Calculated properties

| crystal | symmetry | system | method | CBM effective mass [m₀] |
|---|---|---|---|---|
| C6H4ClNO2 | P-1, no. 2 | at 3 GPa | r²SCAN+rVV10 | 1.16 |
| CClP | I4mm, no. 107 | at 1.5 GPa | MS0 | 0.92 |
| HfS3 | P2_1/m, no. 11 | +3% uniaxial strain along [100], other dimensions held | r²SCAN+D3(BJ) | 0.64 |
| HgCs2Se2 | C2/m, no. 12 | - | PBEsol | 0.37 |